Calculated properties

[r²SCAN] PbFeO3 [R3]: magnetic moment per atom = 0.00 μ_B/atom
[GGA-PBE] BeH2F2 [P43212]: magnetic moment per atom = 0.00 μ_B/atom